{"compound": "gaseous [Ba(NEtMe)2]2", "method": "PBE0-D3(BJ)", "minimum Ba-N distance from the central atom to a ligand [Å]": 2.453, "r_max(Ba–N), central atom to ligand [Å]": 3.014, "q(Ba) of the central atom, IAO [e]": 1.84, "QTAIM charge on the central Ba [e]": 1.50, "intramolecular distance between the two central atoms [Å]": 3.625}